formula; space group; functional; Poisson's ratio (Voigt–Reuss–Hill average); longitudinal acoustic velocity (polycrystalline average) [km s⁻¹]; v_t (polycrystal) [km s⁻¹]; θ_D from elastic constants [K]
Sc2ZnSb; Amm2; PBEsol; 0.270; 5.051; 2.837; 341.4